orthorhombic P (elemental phosphorus) in Cmce, black phosphorus structure, a < c < b, uniaxial tension along [010], other stresses relaxed by r2SCAN+rVV10 -> gap between the layers (at 0% tensile strain) 3.223 Å, gap between the layers (at 1% tensile strain) 3.276 Å, gap between the layers (at 2.5% tensile strain) 3.355 Å, gap between the layers (at 5% tensile strain) 3.489 Å